a free-standing (110) film of 4 cation layers cut from rutile (P42/mnm) TiO2, 2×1 cell, with 2 × (O replaced by 2 F) on each face per 38 Å² cell by one-shot HSE06 on r2SCAN+rVV10 orbitals and geometries (remark: not checked against measurements; these methods wrongly put other TiO2 phases below rutile) => energy relative to the bulk rutile (P42/mnm) phase and free HF and H2O at 0 K -141.7 meV per cation